Simulation summary

[r2SCAN on HSE06 geometries] monoclinic HfO₂ (P2₁/c, #14), In-on-Hf substitution neighboring a Zr-on-Hf substitution, charge 0, spin 1/2, about C1 symmetry, nucleus: Hf with 7 O at 2.07 to 2.18 Å, 2.07 Å from the atom with the most spin (remark: the isotropic part lacks core polarization): isotropic component of the ¹⁷⁷Hf hyperfine tensor = -20.9 MHz, axial part (A∥ − A_iso)/2 of the ¹⁷⁷Hf hyperfine tensor = 0.69 MHz